First-principles data

[DFT-r2SCAN] InGaZnO₄ (amorphous, low density, 5.24 g/cm³), Ga atom (bonded to 4 O; 2.94 Å from the defect) at interstitial H (charge -1; as H on metal; nearest metals In at 1.8 Å, Zn at 2.7 Å, Zn at 2.7 Å, Ga at 2.9 Å and Ga at 3.3 Å) (remark: not checked against measurements; a learned potential made the glass; usually not the lowest form at this charge; without the cell's charged background, about 0.2 eV higher per unit of positive charge; with the core hole its sign may differ): Ga 1s XPS binding energy shift (initial-state approximation) referenced to the mean of all Ga sites in the defect-free film = 0.26 eV, initial-state Ga 1s core-level binding energy shift relative to the same atom in the defect-free structure = 0.00 eV